Simulation summary

## cubic V4Fe3W (Im-3m)
SCAN results
remark: doubtful: it includes the strain energy of another functional's geometry
mixing energy relative to VW and VFe in the Pm-3m structure: 25.18 meV per atom